DFT results

At the PBE+D3 level, Ti2InC MAX phase shows a lattice constant a of 3.107 Å and a lattice constant c of 14.010 Å. When Ti2InC (P63/mmc) is measured, a = 3.13, c = 14.06 Å (MAX phase).
According to HLE17, Ca2Ge (Pnma) (on the r2SCAN structure) has a calculated band gap of 0.7 eV.
At the r2SCANh level, modified-fluorite RuO2 shows an elastic constant C33 of 468 GPa, an elastic constant C44 of 186 GPa and an elastic constant C66 of 186 GPa. As measured, RuO2 (Pa-3) has a C44 of 144 GPa (cubic Pa-3, Brillouin scattering).
According to AM05, cubic spinel CdIn2O4 has a calculated least direct gap of 1.12 eV.
According to r2SCANh, HfAu3 (#59) has a volume of 18 Å³ per atom.
At the revPBE level, Ce7Ni3 (#186) shows an elastic constant C33 of 71.0 GPa, an elastic constant C44 of 16.7 GPa and an elastic constant C66 of 16.5 GPa.
According to DFT-PBE, L21 Ni2ZrAl has a lattice constant a of 6.129 Å. When it is measured, a = 6.123 Å (Cu2MnAl type).
At the r2SCAN+rVV10, corrected for spin-orbit coupling level, MgTe2O5 (#60) shows a formation energy of -1.6 eV per atom.